DFT results

| Compound | Symmetry | Theory | Result |
|---|---|---|---|
| La2Pd2Au | Cmmm | r2SCAN | unscreened Drude plasma frequency ħω_p 4.30 eV; minimum unscreened plasma energy over polarizations 4.09 eV; ħω of the lowest plasmon 11.10 eV; negative of the ratio of the real to the imaginary part of the permittivity at 633 nm 0.07; solar absorptance at zero transmittance 46 %; visible light transmission (VLT) through a 10 nm film 40 % |
| rhombohedral BaPb2As2 | No. 166 | r²SCAN+rVV10 | CIELAB lightness 73; a* (CIELAB colour) 0.00; colour coordinate b* -6; CIELAB chroma 6 |